DFT results

* 4H-SiC, F–C complex (F(C)–C(Si)), 4H polytype, charge 0, spin 1/2, on the hexagonal site of Si and the quasi-cubic site of C, about Cs symmetry, nucleus: Si with 4 C at 1.88 to 1.91 Å, 2.8 Å from the atom with the most spin, mean of 2 alike: DFT-HSE06 (remark: the isotropic part lacks core polarization) ²⁹Si A-tensor principal component of least magnitude -20.7 MHz, median-magnitude eigenvalue of A(²⁹Si) -21.2 MHz, ²⁹Si principal hyperfine coupling constant of largest magnitude -26.6 MHz